Computed values

Fr2MoOCl5 [I4mm] / GGA-PBEsol / net moment: 0.1 μB/atom
Ga₃CuGd [I4mm, No. 107] / mBEEF / net moment: 1.4 μB/atom
NiCoW₂(010) surface [C2/m, No. 12], 6.9 Å thin film / GGA-PBEsol (remark: doubtful) / net moment: 0.1 μB/atom
YbFe2Ge2 [I4/mmm] / PBEsol+SOC (remark: 4f moments left out) / net moment: 0.5 μB/atom